Simulation summary

At the r2SCAN meta-GGA level, a neutral Ti vacancy in Mg22Ti6O27 (Cmmm) shows a vacancy-induced Δμ_tot of 2.03 μB.
At the r2SCAN meta-GGA level, a neutral missing nickel atom in Hf2NiRuSb2 (I-42d, #122) shows a vacancy-induced Δμ_tot of 0.00 μB.